Crystal	System	Theory	Specific surface energy [J m-2]
nickeline (NiAs)	(20-21)-oriented surface, no spin	PBEsol	0.98